Q: What does PBEsol give for the Cu_Ag defect (site 2 of 2) in MgAg₂SnTe₄ [I4̄] (1 of 8 replaced)?
A: The ΔE_sub is 0.16 eV.

Q: What does PBEsol give for Zr2RuZn [P4/mmm]?
A: The ΔH_f is -0.44 eV atom⁻¹.